DFT results

## MnFe4 in R-3m, (0001) surface plane, 12.1 Å thick film
MEAM (force field) results
surface energy γ: 2.45 J/m^2

## Heusler ZrAu2In in Fm-3m, neutral O interstitial, 32-atom cell
N12 results
electronic density of states near the Fermi level (within about 0.4 eV): 0.411 states/eV per atom

## NbVMn2 in P4/mmm, (110) surface, 8.3 Å film
DFT (LDA) results
work function: 4.43 eV

## SnGeO3 in P2_1/c, Si_Ge defect, 1 of 8 replaced
rVV10 results
lattice constant a: 6.715 Å
cell parameter along the b axis: 9.031 Å
unit cell dimension c: 5.882 Å
doped-site bond distance d_avg, averaged over the 4 nearest neighbours: 1.659 Å
volume change per atom: -0.791 %

## Hf2S in P6_3/mmc, Re_Hf defect, 1 of 16 replaced
DFT-HSE06 results
electronic density of states near the Fermi level (within about 0.4 eV): 0.221 states/eV per atom

## CoSnO3 in R-3
DFT-r2SCAN results
V/N: 11.4 A^3/atom

## Sr2Pd4SnSb3 in P-4m2
DFT-PBEsol results
electronic density of states near the Fermi level (within about 0.4 eV): 0.477 states/eV per atom

## MgTi2CrIr2Al2 in P-4m2, Au_Ir defect (14-fold site), 1 of 8 replaced
PBEsol+DMFT results
largest screened d-shell local moment in the paramagnetic phase: 1.361 Bohr magnetons
largest unscreened (instantaneous) d-shell local moment: 2.281 Bohr magnetons

## stannite Cu2ZnSiTe4 in I-42m, Sn substituting for Si, 1 in 4
DD-RSH-CAM results
theoretical largest eigenvalue gap in the neighborhood of the Fermi level: 0.930 eV
theoretical HOMO-LUMO gap: 0.930 eV
observed: undoped Cu2ZnSiTe4 (stannite, I-42m): band gap 1.47 eV (300 K, direct)

## La2PdGa in P4/mmm, (110) surface plane, 10.3 Å thick film
DFT-PBEsol results
remark: doubtful
electronic density of states near the Fermi level (within about 0.2 eV): 0.893 states/eV per atom

## Hf2Zr2TaS10 in P-3m1, V_S× defect (site 2 of 5), 45-atom host supercell
r2SCAN+D3(BJ) results
electronic density of states near the Fermi level (within about 0.4 eV): 0.184 states/eV per atom

## Ca3Mg4Y2 in P-3m1
DFT-PBEsol results
V/N: 29.5 A^3/atom